ZB AsGa, Na interstitial defect | HSE06 hybrid DFT | nearest-neighbour distance dNN of Na (neighbour: Ga), charge +1: 2.63 angstrom